Calculated properties

At the r²SCAN level, WNbTa8C10 [P2/m, #10] shows a theoretical energy band gap of 0.0 eV.